{"compound": "HF attack with H3O⁺ on the Ge-Ge bond of GeH(OH)2-GeH3 in aqueous solution (germanium cluster model)", "system": "with 3 extra water molecules treated explicitly, 1 mol L⁻¹ preassembled etchant, via an associative pathway", "method": "B3LYP-D4/C-PCM", "remark": "this method missed its lab check; ωB97M-V's barriers for Ge and SiGe are far above those from measured etch rates", "Gibbs free energy increase at 25 °C between the two points that define the ωB97M-V barrier [kJ mol⁻¹]": 167.0}